r²SCAN run on N4TaTi4 (I4/m, No. 87), W_Ti, site fraction 1/16 finished: energy of substitution = 2.89 eV
WC run on NTaW (P4/nmm, No. 129), Nb_Ta, site fraction 1/8 (remark: doubtful: it includes the strain energy of another functional's geometry) finished: energy of substitution = -0.09 eV
GGA-PBEsol run on HfZrNb2Sn2 (I4mm), Sb substituting for Sn (next to 4 Hf, 4 Nb and 1 Zr), 1 in 10 finished: energy of substitution = -0.45 eV
HSE run on Mg2Si (Fm-3m), Pb substituting for Mg, 1 in 16 (remark: doubtful: it includes the strain energy of another functional's geometry) finished: energy of substitution = 1.60 eV
r²SCAN+D4 run on CdHg4Se2Te3 (F222, No. 22), Sb_Te (next to 4 Hg), site fraction 1/9 (remark: doubtful: it includes the strain energy of another functional's geometry) finished: energy of substitution = 1.10 eV
PET-MAD-S 1.6 (machine-learned potential) run on Y3RhPd2Sn3 (P31m), Ge substituting for Sn, 1 in 9 finished: energy of substitution = 0.18 eV
rev-vdW-DF2 run on Cd2HgSe2Te (Imm2, No. 44), As_Te, site fraction 1/5 (remark: doubtful: it includes the strain energy of another functional's geometry) finished: energy of substitution = 1.18 eV
PET-MAD-S 1.6 (machine-learned potential) run on AlGa2InP4 (Pm, No. 6), Hg_In, site fraction 1/4 finished: energy of substitution = 1.32 eV
rVV10 run on Hf2S4Se2Zr (P3m1, No. 156), Te_Se (next to 3 Hf), site fraction 1/8 finished: energy of substitution = 0.89 eV
r²SCAN run on CrNi6Sb (P4/mmm, No. 123), Mn_Ni (next to 2 Cr, 8 Ni and 2 Sb), site fraction 1/24 finished: energy of substitution = 0.08 eV
mBEEF run on AlSe8W4 (F-43m, No. 216), Cl_Se (4-fold site), site fraction 1/16 (remark: doubtful: it includes the strain energy of another functional's geometry) finished: energy of substitution = -0.10 eV
MACE-MPA-0 (machine-learned potential) run on Co4Fe3Ni5 (P2/m, No. 10), Zn_Ni (site 1 of 3), site fraction 1/10 finished: energy of substitution = 0.23 eV